With DFT-PBEsol, we obtain for TiRh4Zn2Ge (I4mm) a bulk modulus of 215 GPa.
With DFT-PBEsol, we obtain for tetragonal AuRbCs4O2Se (P4/mmm) a bulk modulus of 22 GPa.
Calculations on HfSi3C4 (P-43m) (Imm2 order with 50% unlike pairs) with GFN1-xTB (tight binding) yield a bulk modulus of 174 GPa.
Calculations on tetragonal RuMn4Hf5 (P4/mmm) with MACE-MPA-0 (machine-learned potential) yield a bulk modulus of 140 GPa.
Calculations on monoclinic InRbI4O12 (C2) with MACE-MPA-0 (machine-learned potential) yield a bulk modulus of 12 GPa.
Calculations on cubic aluminum arsenide (Pa-3) (at the lattice parameters of GaAs) with PET-OMat-S (machine-learned potential) yield a bulk modulus of 60 GPa. When unstrained AlAs (F-43m) is measured, the bulk modulus is 75.3 GPa.
Calculations on Hf3ZrO8 (P-1) with SevenNet-0+D3(BJ) (machine-learned potential) yield a bulk modulus of 193 GPa.
With PET-MAD-S 1.6 (machine-learned potential), we obtain for tetragonal Ba4SbTe2I (I4/mmm) a bulk modulus of 27 GPa.
Calculations on hexagonal Ni6VGe6 (P6/mmm) (at the lattice parameters of HfNi6Ge6) with MACE-MPA-0 (machine-learned potential) yield a bulk modulus of 118 GPa.
With DFT-r2SCAN, we obtain for Fr4CaP2 (R-3m) a bulk modulus of 11 GPa.
Calculations on orthorhombic GaNbHf2 (Cmcm) (at the lattice parameters of Hf2NbAl) with PET-OMat-S (machine-learned potential) yield a bulk modulus of 115 GPa.
Calculations on tetragonal ScInB2N4 (I-42m) (at the lattice parameters of InGaB2N4) with MACE-MPA-0 (machine-learned potential) yield a bulk modulus of 258 GPa.
Calculations on monoclinic NbLaPb2O6 (C2/m) with DFT-r2SCAN yield a bulk modulus of 97 GPa.
With PET-OMat-S (machine-learned potential), we obtain for trigonal Al2Ta4CN (P312) a bulk modulus of 184 GPa.
With PET-MAD-S 1.6+D3(BJ) (machine-learned potential), we obtain for orthorhombic Pd2KCs3H4 (Amm2) a bulk modulus of 16 GPa.
With PET-OMat-S (machine-learned potential), we obtain for orthorhombic Ge2Si2C (Imm2) a bulk modulus of 98 GPa.
With SevenNet-l3i5 (machine-learned potential), we obtain for tetragonal Na3SeO4F (I4/mcm) a bulk modulus of 29 GPa.
With DFT-PBEsol, we obtain for monoclinic AsNO (Cc) (at the lattice parameters of PNO) a bulk modulus of 70 GPa.
Calculations on Cd6SSeTe4 (Cm) with DFT-r2SCAN yield a bulk modulus of 27 GPa.
Calculations on orthorhombic Pd5Co3Ti (Imm2) with EAM (force field) yield a bulk modulus of 180 GPa.
With PET-OMat-S (machine-learned potential), we obtain for Hf2CoIr2NiAl2 (P-4m2) a bulk modulus of 186 GPa.
With DFT-r2SCAN, we obtain for hexagonal AgCaAs (P-62m) a bulk modulus of 67 GPa.
With DFT-HSE06, we obtain for rhombohedral InSc2O (R-3m) a bulk modulus of 108 GPa.
With DFT-r2SCAN, we obtain for hexagonal scandium arsenide (P63/mmc) a bulk modulus of 91 GPa.
With PET-OMat-S (machine-learned potential), we obtain for Rb2PdS2 (Cmc21) a bulk modulus of 30 GPa.
Calculations on cubic aluminum monotelluride (Fm-3m) with MACE-MPA-0 (machine-learned potential) yield a bulk modulus of 37 GPa.
Calculations on orthorhombic AlCuNb (Imma) with DFT-HSE06 yield a bulk modulus of 164 GPa.
With PET-OMAD-S (machine-learned potential), we obtain for orthorhombic Bi4Al2CaBa (Imma) a bulk modulus of 33 GPa.
With PET-MAD-S 1.6 (machine-learned potential), we obtain for cubic Rh12V3Zr (Im-3m) a bulk modulus of 231 GPa.
With PET-MAD-S 1.6 (machine-learned potential), we obtain for Sr2InBi5 (Cmmm) a bulk modulus of 42 GPa.
Calculations on tetragonal Sc2YAs3 (I4/mmm) with DFT-PBEsol yield a bulk modulus of 88 GPa.
Calculations on tetragonal CuY2O4 (I4/mmm) with DFT-PBEsol yield a bulk modulus of 159 GPa.